First-principles data

Task: estimate the hybrid DFT (HSE06) result for Ga on Al's site next to Ge on Al's site in alpha-Al2O3 in R-3c (charge 0, spin 1/2, about C3 symmetry, nucleus: O with 2 Al at 1.84 to 1.85 Å, 1 Ga at 2.05 Å and 1 Ge at 2.12 Å, 2.12 Å from the atom with the most spin, mean of 3 alike) (remark: this charge is never the stable one).
Answer: N_p↑ − N_p↓ in the atom's PAW sphere 0.048 electrons

Task: estimate the hybrid DFT (HSE06) result for a magnesium-on-hafnium substitution paired with a tungsten-on-hafnium substitution in monoclinic hafnium dioxide (charge -2, spin 1, about C1 symmetry, nucleus: O with 2 Hf at 2.04 to 2.09 Å and 1 W at 2.06 Å, 2.06 Å from the atom with the most spin).
Answer: N_p↑ − N_p↓ in the atom's PAW sphere 0.022 electrons

Q: What does hybrid DFT (HSE06) give for a carbon-on-oxygen substitution paired with a tin-on-gallium substitution in β-gallia (charge 0, spin 1/2, on the Ga site with 6 O at a mean 2.00 Å and the O site with 3 Ga at a mean 1.87 Å, about Cs symmetry, nucleus: O with 3 Ga at 1.84 to 1.97 Å, 2.95 Å from the atom with the most spin) (remark: this charge is never the stable one)?
A: The N_p↑ − N_p↓ in the atom's PAW sphere is 0.022 electrons.

Task: estimate the hybrid DFT (HSE06) result for a nickel-on-titanium substitution in anatase titanium(IV) oxide in I41/amd, No. 141 (charge +2, spin 1, about C2 symmetry, nucleus: O with 3 Ti at 1.91 to 2.00 Å, 2.72 Å from the atom with the most spin, mean of 2 alike) (remark: a lower, rearranged state exists).
Answer: N_p↑ − N_p↓ in the atom's PAW sphere 0.030 electrons

Task: estimate the hybrid DFT (HSE06) result for a magnesium-on-boron substitution in c-boron nitride (charge +1, spin 1, about C3v symmetry, nucleus: N with 4 B at 1.55 to 1.57 Å, 2.37 Å from the atom with the most spin, mean of 3 alike) (remark: probably depends on the cell's size).
Answer: N_p↑ − N_p↓ in the atom's PAW sphere 0.039 electrons

Q: What does hybrid DFT (HSE06) give for a lithium-on-aluminum substitution paired with a silicon-on-aluminum substitution in aluminium nitride (charge 0, spin 1/2, about C1 symmetry, nucleus: N with 4 Al at 1.89 to 1.91 Å, 2.89 Å from the atom with the most spin)?
A: The N_p↑ − N_p↓ in the atom's PAW sphere is 0.031 electrons.

Q: What does hybrid DFT (HSE06) give for Sb on Y's site in cubic Y2O3 in Ia-3 (charge -3, spin 1/2, on the Y site with 6 O at a mean 2.28 Å, about C2 symmetry, nucleus: O with 4 Y at 2.19 to 2.33 Å, 3.73 Å from the atom with the most spin, mean of 2 alike) (remark: this charge is never the stable one)?
A: The N_p↑ − N_p↓ in the atom's PAW sphere is 0.019 electrons.

Task: estimate the hybrid DFT (HSE06) result for an iron-on-hafnium substitution in hafnium zirconate in Pc, No. 7 (polar orthorhombic phase, Hf and Zr in alternate (001) planes, charge +1, spin 5/2, about C1 symmetry, nucleus: O with 1 Fe at 2.07 Å, 1 Hf at 2.09 Å and 2 Zr at 2.11 to 2.25 Å, 2.07 Å from the atom with the most spin) (remark: a lower, rearranged state exists).
Answer: N_p↑ − N_p↓ in the atom's PAW sphere 0.109 electrons